Simulation summary

transition-state theory on r²SCAN+rVV10 run on clean Ge(001) 2×1, reaction SiH4(g) → SiH3* + H* (dissociative adsorption) at neighbouring atoms of two dimers in one row (bare Ge and bare Ge), periodic surface cell, 2.56 nm² (remark: this method missed its lab check on barriers; a lower path may exist) finished: log rate (base 10, s⁻¹ per free site) with the gas at 1 Torr as the initial state, at 300 °C = 0.6, log rate (base 10, s⁻¹ per free site) with the gas at 1 Torr as the initial state, at 400 °C = 0.9, log rate (base 10, s⁻¹ per free site) with the gas at 1 Torr as the initial state, at 500 °C = 1.2, common logarithm of the rate constant in s⁻¹ for the adsorbed reactant to cross the barrier at 300 °C = 7.1, common logarithm of the rate constant in s⁻¹ for the adsorbed reactant to cross the barrier at 400 °C = 7.8, common logarithm of the rate constant in s⁻¹ for the adsorbed reactant to cross the barrier at 500 °C = 8.4
transition-state theory on HSE06-D3(BJ)//r²SCAN+rVV10 with a ωB97M-V cluster correction run on H-Si(111) surface with each top Si atom singly terminated, etch step (*Si)GeHCl2 + HCl(g) → *SiH + GeHCl3(g) (HCl breaking the last Ge-Si back bond), supercell cross-section 1.15 nm² (remark: r2SCAN+rVV10 missed its lab check on barriers) finished: log10 of the rate of passage through the TS in s⁻¹ per free site from the gas-phase reactant at 1 Torr and 25 °C = -30.8, log10 of the rate of passage through the TS in s⁻¹ per free site from the gas-phase reactant at 1 Torr and 250 °C = -16.5, log10 of the rate of passage through the TS in s⁻¹ per free site from the gas-phase reactant at 1 Torr and 600 °C = -8.7, log10 of the rate constant in s⁻¹ for passage from the adsorbed state through the TS at 25 °C = -25.3, log10 of the rate constant in s⁻¹ for passage from the adsorbed state through the TS at 250 °C = -9.5
transition-state theory on rev-vdW-DF2//r²SCAN+rVV10 run on alpha-cristobalite SiO2 (101) with NH2 sites at an areal density of 4.9 per nm², reaction N-H* + HfCl4 → N-HfCl3* + HCl (first ligand exchange), periodic surface cell, 1.63 nm² (remark: r2SCAN+rVV10 missed its lab check on barriers; the products lie above the transition state; the surface is metastable, as it has a lower form) finished: log rate (base 10, s⁻¹ per free site) with the gas at 1 Torr as the initial state, at 300 °C = 2.7, log rate (base 10, s⁻¹ per free site) with the gas at 1 Torr as the initial state, at 400 °C = 2.2, common logarithm of the rate constant in s⁻¹ for the adsorbed reactant to cross the barrier at 100 °C = -1.1, common logarithm of the rate constant in s⁻¹ for the adsorbed reactant to cross the barrier at 200 °C = 1.7, common logarithm of the rate constant in s⁻¹ for the adsorbed reactant to cross the barrier at 300 °C = 3.5, common logarithm of the rate constant in s⁻¹ for the adsorbed reactant to cross the barrier at 400 °C = 4.8
transition-state theory on r²SCAN+rVV10 run on otherwise H-covered Si(110), reaction SiHCl3(g) → SiHCl2* + Cl* (dissociative adsorption; SiHCl2 goes to the Ge atom and Cl to the Si atom) at two bonded surface atoms (bare Si and bare Ge), 1.25 nm² cell (remark: this method missed its lab check on barriers) finished: log rate (base 10, s⁻¹ per free site) with the gas at 1 Torr as the initial state, at 400 °C = 0.9, log rate (base 10, s⁻¹ per free site) with the gas at 1 Torr as the initial state, at 600 °C = 0.9, log rate (base 10, s⁻¹ per free site) with the gas at 1 Torr as the initial state, at 800 °C = 1.0, log rate (base 10, s⁻¹ per free site) with the gas at 1 Torr as the initial state, at 1000 °C = 1.1, common logarithm of the rate constant in s⁻¹ for the adsorbed reactant to cross the barrier at 400 °C = 9.6, common logarithm of the rate constant in s⁻¹ for the adsorbed reactant to cross the barrier at 600 °C = 10.0
transition-state theory on RPBE//r²SCAN+rVV10 run on β-Si3N4(0001) with surface group densities of 6.0 nm⁻² for NH2 and 6.0 nm⁻² for NH, etch step (*N)2(*NH)SnF + H2O(g) → (*N)2SnF(OH)···*NH2 (H2O adding across the Sn-N back bond (to *NH); Sn in place of the reacting Si atom), supercell cross-section 1.50 nm² (remark: r2SCAN+rVV10 missed its lab check on barriers) finished: log10 of the rate of passage through the TS in s⁻¹ per free site from the gas-phase reactant at 1 Torr and 25 °C = -12.2, log10 of the rate of passage through the TS in s⁻¹ per free site from the gas-phase reactant at 1 Torr and 250 °C = -6.3, log10 of the rate of passage through the TS in s⁻¹ per free site from the gas-phase reactant at 1 Torr and 600 °C = -3.1